Formula	System	Functional	Remark	Smallest bond length between B of the adsorbate and Ir of the surface [Å]	Smallest bond length between H of the adsorbate and Ir of the surface [Å]	Longest B–H bond in the adsorbed species [Å]
BH₂(ads) on Cl-precovered Ir(111) with an Cl areal density of 7.8 × 10^14 cm⁻²	supercell area of 1.03 nm²	rev-vdW-DF2	the layer rearranges into a higher form than its reference, and a lower one may exist; an adsorbed state may be short-lived; the search may have missed a lower arrangement of the layer	2.11	1.65	1.49